Simulation summary

crystal, space group, system, lab value, theory, remark, result
CuCr2Se4, I41/amd, -, "CuCr2Se4 (spinel, Fd-3m): ordered moment 2.8079 μB (for Cr, 4.2 K, B site)", r2SCAN, -, density of states within about 0.4 eV of the Fermi level 0.296 states/eV per atom; spin polarisation near the Fermi level 51.50 %; largest spin moment on one atom 3.026 μB
monoclinic Sn3Ge7Si2, C2, "V_Sn⁰ defect (next to 3 Ge and 1 Sn), 36-atom cell", -, SCAN, -, density of states within about 0.4 eV of the Fermi level 0.171 states/eV per atom
tetragonal V3Ti5N2, I4/mmm, -, -, WC, -, density of states within about 0.4 eV of the Fermi level 0.832 states/eV per atom
orthorhombic AlGaZnSc, Pmmm, "Hf_Sc defect, 1 in 8", -, PBEsol, -, density of states within about 0.4 eV of the Fermi level 0.307 states/eV per atom
orthorhombic Pb2SeTe, Pmmn, "V_Te⁰ defect, 32-atom cell, from the pure elements", -, PBEsol, -, formation energy 2.1 eV
monoclinic InAg5Au4(100) surface, C2/m, 21.7 Å film, -, SG4, "doubtful: the k-mesh, or the interpolation on it, may be too coarse", work function 4.4 eV
monoclinic Hg3SSe2, Cc, "In_Hg defect (site 3 of 3), 1 in 18", -, HSE06, -, calculated gap between filled and empty levels 0.000 eV
monoclinic Ni2CuCo3W2, C2, -, -, TASK, -, density of states within about 0.4 eV of the Fermi level 0.612 states/eV per atom